First-principles data

Ir2PtNi (Cmcm)
functional: MACE-MPA-0 (machine-learned potential)
mean atomic volume: 14.0 Å^3/atom

BaPbTiNbO6 (I4/mmm), at 1.5 GPa
functional: PET-OMat-S (machine-learned potential)
mean atomic volume: 13.4 Å^3/atom

C14H12O8S4 (P-1), uniaxially strained by +3.6% along [100]
functional: r2SCAN meta-GGA
calculated Eg^dir: 1.004 eV

MgCd3Hg2Te6 (C2)
functional: HSE06 hybrid DFT
cell length a: 6.537 Å
length of lattice vector b: 19.68 Å
lattice parameter c: 6.546 Å
density: 6.027 g/cm3
mean nearest-neighbor separation: 2.824 Å
β (conventional cell): 90.00 degrees

Fe2Mn3Pt (P-3m1), under biaxial strain of -3.6% in the (0001) plane, other dimensions fixed
functional: revTPSS
electronic density of states near the Fermi level (within about 0.2 eV): 0.679 states/eV per atom
spin polarization near the Fermi level: 73.52 %
max. atomic spin moment ms: 2.637 μB

La2SbTe (Fd-3m)
functional: DFT (PBEsol)
electronic density of states near the Fermi level (within about 0.4 eV): 0.462 states/eV per atom

LiY2RuO6 (C2/m), at 20 GPa
functional: PBEsol+SOC
max. atomic spin moment ms: 1.836 μB
maximum on-site orbital magnetic moment (absolute value): 0.026 μB

Lu6TaO12 (R-3), same cell size and shape as Sc6TaO12
functional: r2SCAN meta-GGA
calculated E_gap: 0.00 eV